- Li-Ta co-doped h-BN-like AlN (12.5% Li, 12.5% Ta of cation sites), constrained to be planar, fully relaxed Al36Li6Ta6N48 supercell, one special quasi-random structure: r2SCAN+rVV10 (remark: not checked against measurements) ΔE relative to wurtzite 42.6 meV per formula unit
- the reaction SiH2Cl2* → SiH2Cl* + Cl* on Si-terminated PtSi(011) (axes b < a < c) precovered with 15.8 Si per nm², 1.58 nm² cell: harmonic transition-state theory on RPBE//rev-vdW-DF2 (remark: the search may have missed a lower arrangement of the layer; the reactant is unbound in this method, so this means little) lg(k_fwd/s⁻¹) at 200 °C 4.6, lg(k_fwd/s⁻¹) at 300 °C 5.9, lg(k_fwd/s⁻¹) at 400 °C 6.8
- SiO2 on diamond(111), Si atom (bonded to 4 O at 1.61 to 1.62 Å; 4.5 Å into the amorphous SiO2 from the interface) in a stack: HSE06 ΔSCF (remark: atoms' shifts narrowly missed their lab check; one small model of the interface; the frozen core made Si's shifts 12% too large in test molecules) silicon 2p binding energy minus its average over the interior of the amorphous SiO2 layer 0.00 eV
- reaction Mo(CH2CHCH2)Cp(CO)2* → Mo(CH2CHCH2)(CO)2* + (Cp)* on Mo(321) precovered with 1.8 (Cp) per nm², surface cell area 1.67 nm²: rev-vdW-DF2 (remark: this method missed its lab check on clean surfaces' barriers; an adsorbate's ring lies on the surface, and has nearly left its metal; it may split as it lands; the barrier may be far too high, as the path may not begin at the reactant's lowest pose; a lower path, on which other bonds change too, may exist; only an estimate, as no saddle converged) transition-state energy relative to the adsorbed reactant 4.81 eV
- amorphous gallium-zinc oxide (5:1 Ga:Zn), O atom (bonded to 2 Ga and 1 Zn; 3.66 Å from the defect) at interstitial H (charge -1; as a hydroxyl; nearest metals Ga at 2.4 Å, Ga at 2.6 Å, Ga at 2.7 Å, Zn at 3.0 Å and Ga at 3.2 Å): DFT (r2SCAN) (remark: not checked against measurements; a learned potential made the glass; metals trap two of the electrons; without the cell's charged background, about 0.2 eV higher per unit of positive charge; with the core hole its sign may differ) O 1s binding energy shift in the initial-state approximation, relative to the O mean in the pristine film -0.08 eV, initial-state chemical shift of the O 1s XPS binding energy from the same atom's defect-free value -0.06 eV
- α-alumina, Ag in an interstitial position (Ag_i), total magnetization (μB): 1 for q = 0, 0 for q = -1, metastable minimum for q = 0: DD-r2SCAN (remark: one charge is never the lowest (negative U); such values missed their lab check) photon energy of vertical emission on electron capture at charge 0, if radiative 0.77 eV, vertical photoionisation energy for electron release from charge state -1 4.73 eV, vertical emission energy for radiative hole capture at charge state -1 5.42 eV, vertical photoionisation energy for hole release from charge state 0 9.38 eV
- the first intermediate in the aqueous cleavage of the Si-H bond of SiH2(CH3)-H (a cluster model of hydrogen-rich SiC or SiCO) by OH⁻, 3 further explicit waters, etchant at 1 mol/L, associative path; at this point: adduct: ωB97M-V/SMD//B3LYP-D4 Si(central)–H(leaving) Wiberg index 0.90, IAO atomic charge at the Si centre 0.86 e, IAO partial charge of the leaving hydrogen atom -0.21 e, Wiberg bond index of the newly formed Si–O bond 0.33
- (101) face of α-cristobalite SiO2 carrying 4.9 NH2 per nm², etch step (*O)3Si(NH2) + HF(g) → (*O)2SiF(NH2) + *OH (HF breaking the Si-O back bond), 1.63 nm² surface cell: HSE06-D3(BJ)//r2SCAN+rVV10 (remark: the surface is metastable, as it has a lower form) calculated thin-slab bandgap (before the etch step, surface states included) 6.06 eV, pre-reaction highest occupied energy level of the slab with respect to vacuum -6.70 eV, pre-reaction lowest unoccupied energy level of the slab with respect to vacuum -0.63 eV, calculated thin-slab band gap including surface states with the products adsorbed 5.71 eV
- zinc-blende indium phosphide in F-43m, no. 216, Mg-P pair (MgIn–PIn), charge +1, Cs symmetry, local vibrational mode: the 12th highest of 12 found about its light atoms, in a phonon gap: DFT (r2SCAN) (remark: further local modes may be missing) maximum single-atom fractional contribution to the kinetic energy of the mode among the 3 phosphorus atoms 2.27 Å from the defect's phosphorus atom 0.23, fraction of the mode's kinetic energy localized on the defect's P atom 0.22, weight in the mode's kinetic energy distribution (KED) of a single P at 2.27 Å from the defect P, 2nd highest of 3 such atoms 0.12, mode kinetic energy fraction on the 3rd largest contributor of the 3 P neighbours 2.27 Å from the defect's P 0.05, modal kinetic energy fraction (one P at 2.23 Å from the defect P) 0.04, angle between ⟨110⟩ and the displacement of the defect P atom 15 °
- bare 4H-SiC(11-20), etch step CCl4(g) → CCl3 (on 1 Si) + Cl (on 1 Si), where the CCl3 is held only through its Cl, with no bond from its C to the surface (CCl4 breaking its C-Cl bond), 1.07 nm² cell: r2SCAN+rVV10 (remark: not checked against measurements; a far lower form of the product probably exists) ΔE from the separated reactants to the product -1.19 eV
- clean Ni(111), ordered monolayer of the alcohol C8H18O (R-OH → RO* + ½ H2, R = octyl), coverage 3.85 molecules nm⁻², 1 per surface cell: optB88-vdW on rev-vdW-DF2 geometries (remark: not checked against measurements) ΔE_rxn per molecule (vs uncoated surface + gas, negative if favourable) -1.50 eV
- (001)-oriented polar orthorhombic Hf0.5Zr0.5O2 (space group Pca2_1) between short-circuited oxygen-terminated RuO2(100) electrodes, 8 cation planes thick, ordered alloy, rutile RuO2 strained to fit the film, abrupt single-domain model, polarization counted from cubic fluorite, with 1/2 O removed and 1/2 N added for each outermost cation at its top interface: spin-polarized r2SCAN+rVV10 on geometries relaxed without spin (remark: not checked against measurements; an electrode reconstructed; an energy is sensitive to spin) areal energy difference ΔE/A (polarised up minus polarised down) 0.36 J m⁻²
- interstitial Ir in H-free amorphous SiOC at 9% C, defect charge -1, E_F at mid-gap, mean over cells (lowest-energy site in each): HSE06 on r2SCAN geometries (remark: not checked against measurements; the glass is a bond-switching model; the glass settled further in some cells) solution energy relative to a free Ir atom -2.56 eV
- hydroxylated monoclinic ZrO2(-111), with 4.5 bridging OH per nm², C atom (bonded to 2 H, N and C) of intact adsorbed BuNH2, coverage 0.75 per nm²: HSE06 ΔSCF on r2SCAN+rVV10 geometries (remark: not checked against measurements; a bond of the surface opens) core-level C 1s binding-energy shift (relative to C bonded to 2 H, N and C in gaseous BuNH2) -0.72 eV
- hexagonal ruthenium in P6_3/mmc, no. 194, S interstitial migration, transport along [001], the axis of lowest mobility: PBEsol + harmonic transition-state theory on rescaled r2SCAN geometries and vibrations (remark: not checked against measurements; the small cell strains the interstitial, raising its energy; the small cell strains the saddle, raising its energy; most of the impurity would be trapped at vacancies, so a measured diffusivity would be lower) log10 diffusivity (m²/s, T = 100 °C) -21.5, log10 diffusivity (m²/s, T = 400 °C) -14.8, log10 diffusivity (m²/s, T = 800 °C) -11.7, activation energy for diffusion from the Arrhenius slope at 400 °C 1.11 eV, log₁₀[D₀/(m² s⁻¹)] at 400 °C -6.4
- amorphous indium-zinc oxide (1:1 In:Zn), O atom (bonded to 3 In and 1 Zn; 3.78 Å from the defect) at interstitial H (charge +1; as a hydroxyl; nearest metals Zn at 2.5 Å, Zn at 2.5 Å, In at 2.7 Å, In at 3.0 Å and In at 3.0 Å): DFT (r2SCAN) (remark: not checked against measurements; a learned potential made the glass; without the cell's charged background, about 0.2 eV higher per unit of positive charge; with the core hole its sign may differ) O 1s binding energy shift in the initial-state approximation, relative to the O mean in the pristine film -0.27 eV, initial-state chemical shift of the O 1s XPS binding energy from the same atom's defect-free value 0.00 eV
- the gas-phase silylation NbF5 + SiH4 → Nb(SiH3)F4 + HF: ωB97X-D3(BJ) reaction entropy change ΔS at 298 K and a pressure of 1 bar 19.2 J/(mol K)
- ethanethiol/Au(111) adsorption system with a bare substrate surface, molecular adsorbate, areal density 0.86 nm⁻²: vdW-DF2 (remark: the same calculation in r2SCAN+rVV10 missed its lab check; the real surface's reconstruction is left out) adsorption energy, defined as E(adsorbate/surface) − E(surface) − E(free adsorbate) -0.58 eV
- reaction of F⁻ with SiH3-SiH3 in water breaking the Si-Si bond (cluster model of Si), 4 extra explicit H2O, [etchant] = 1 M, associative pathway: ωB97M-V/SMD//B3LYP-D4 (remark: this method missed its lab check; rough, as its top isn't a saddle) Gibbs free energy barrier at 25 °C (largest rise from the reactants or any preceding minimum) 82.0 kJ/mol, log10(k_Eyring/s⁻¹) per bond at 25 °C with 1 mol/L etchant -1.6, Eyring log(k_2/M⁻¹ s⁻¹) per bond at 25 °C and infinite dilution -1.6
- sphalerite zinc selenide, Fe in an interstitial position (Fe_i), q = +1, 3 unpaired spins: hybrid DFT (HSE06) 4th to 6th shortest Fe–Se interatomic distance 2.87 Å, Fe–Se stretching force constant for the 4th to 6th nearest Se atoms 0.8 eV/Å²
- Zn/Ti co-substituted wurtzite AlN with cation-site fractions of 8.33% Zn and 8.33% Ti, (0001) layer, -1% biaxial strain, one quasi-random Al40Zn4Ti4N48 structure, lowest polarization-inversion path found with no constraint on the path, 48 formula units: HSE06 on r2SCAN+rVV10 geometries calculated energy band gap (at the transition state) 2.76 eV
- (100) surface of HfF4, reaction Hf(OiPr)3* + F* + iPrOH(g) → Hf(OiPr)4* + HF(g) at a top Hf atom (originally bonded to 6 F), 1.52 nm² surface cell: RPBE//r2SCAN+rVV10 (remark: not checked against measurements; a state may be metastable) ligand uptake energy (negative = exothermic) -0.22 eV
- N2 on hydroxylated β-Ga2O3(010) with 5.8 nm⁻² terminal and 5.8 nm⁻² bridging OH, molecular adsorbate, areal density 0.73 nm⁻²: r2SCAN+rVV10 adsorbate charge state from Bader charge analysis (net charge, electron gain negative) -0.01 e, vacuum level shift upon adsorption -0.02 eV
- cubic ordered In0.25Al0.75As in P-43m, no. 215, Pd substituting for In (PdIn), ordered alloy: DD-RSH-CAM shortest Pd–As bond length, q = +1 2.44 Å, distance of the Pd atom from the lattice site, charge +1 0.15 Å, shortest Pd–As bond length, q = -1 2.47 Å, distance of the Pd atom from the lattice site, charge -1 0.17 Å, shortest Pd–As bond length, q = -2 2.48 Å, distance of the Pd atom from the lattice site, charge -2 0.01 Å
- amorphous Ga-Zn oxide (Ga:Zn = 1:2), O atom (neighbours Ga at 1.81 Å (which has 4 O), Zn at 1.88 Å (4 O), Zn at 2.06 Å (5 O)), defect-free, quenched sample 6, rearranged to a lower form, 1 eV broadening, energy scale calibrated to ZnO's measured peak: r2SCAN with half a core hole (remark: such values missed their lab check; a learned potential made the glass) onset energy of the oxygen K-edge NEXAFS spectrum at the 0.25 Mb level 531.96 eV, O K-edge XAS intensity-weighted average energy (IWAE, 528–548 eV) 539.08 eV, photon energy of the 1st of 3 absorption maxima at the oxygen K edge 534.5 eV, photon energy of O K-edge absorption peak 2 of 3 541.3 eV, E_peak (O K-edge absorption, peak 3 of 3) 543.6 eV
- MgZnO2 in Pmc21, N on O's site, an ordered alloy, on the 2a site with 2 Mg + 2 Zn neighbours at a mean 1.98 Å, in the growth that favours it most, with chemical potentials relative to the elements of -1.03 eV for N and -3.28 eV for O: r2SCAN with HSE06 band edges (remark: the host itself is unstable; the chemical potentials are unsure; not checked against measurements) defect formation energy of the +2 charge state for E_F at the valence band edge 1.53 eV, defect formation energy of the +1 charge state for E_F at the valence band edge 2.07 eV, defect formation energy of the 0 charge state for E_F at the valence band edge 3.05 eV, defect formation energy of the -1 charge state for E_F at the valence band edge 5.48 eV, E_form (E_F at midgap) 3.05 eV
- ordered Hf0.5Zr0.5O2 in Pc, no. 7, Ti substituting for Hf (TiHf), total magnetic moment 1 μB for q = -1 and 2 μB for q = -2: hybrid DFT (HSE06) E(1−/2−) - E_VBM 5.09 eV, E_CBM - E(1−/2−) 0.52 eV
- an O vacancy with added H near the interface of orthorhombic Hf0.5Zr0.5O2(100) on amorphous SiO2, 1.8 Å into the orthorhombic Hf0.5Zr0.5O2 from interface 1: DFT (r2SCAN) (remark: one site in one model; a metastable level in HSE06; the passivant doesn't stay bonded at the defect; a nearby site is lower; a lower state of another sort isn't counted; includes a wider rearrangement of the stack; its depth differs with its charge; the same calculation in HSE06 missed its lab check) defect charge transition energy (+3/+2) above the valence band edge of orthorhombic Hf0.5Zr0.5O2 3.63 eV
- wurtzite gallium nitride in P6_3mc, no. 186, Fe-vacancy pair (FeGa–VN), total magnetic moment 5 μB for q = +1 and 4 μB for q = 0: hybrid DFT (HSE06) (remark: such energies were too low in their lab check) photon energy of vertical emission on electron capture at charge +1, if radiative 1.16 eV, vertical photoionisation energy for electron release from charge state 0 2.20 eV, vertical emission energy for radiative hole capture at charge state 0 1.01 eV, vertical photoionisation energy for hole release from charge state +1 2.06 eV
- amorphous phase of In-Ga-Zn-O with 4:1:1 cation stoichiometry, In atom (bonded to 5 O; 2.48 Å from the defect) at interstitial H (charge -1; as a hydroxyl; nearest metals In at 2.5 Å, In at 2.5 Å, Zn at 2.5 Å, In at 2.8 Å and In at 3.0 Å): LAK on r2SCAN geometries (remark: such values missed their lab check, which had only other elements; a learned potential made the glass; metals trap two of the electrons, and in HSE06 such forms are almost never as stable as charge +1; includes a lasting rearrangement of the glass; the sign means little, as η is near 1) quadrupole coupling constant C_Q of ¹¹⁵In 205 MHz
- the gas-phase silylation RuCl4 + Si2Cl6 → Ru(SiCl3)Cl3 + SiCl4: PBE0-D3(BJ) on a saddle from the learned potential OrbMol-v2 (remark: not checked against measurements; DFT didn't confirm this saddle; a ground state's spin is unsure) singlet transition-state energy without ZPE relative to the free reactants 86.1 kJ/mol
- initially bare Si(111), with adatoms and rest atoms (2×2), then modified (added H: 15.6 per nm²), recoil ejection of SiH3 from the surface, T = 0 K, supercell area 1.54 nm², outward normal recoil of the whole SiH3 species, with its Si atom 0.73 Å deeper than the topmost atom and 1 Si–Si bond to the surface: r2SCAN molecular dynamics (remark: not checked against measurements) estimated kinetic energy of outward center-of-mass motion of escaped SiH3 for a recoil of 3.928 eV 0.02 eV, estimated kinetic energy of outward center-of-mass motion of escaped SiH3 for a recoil of 4.48 eV 0.84 eV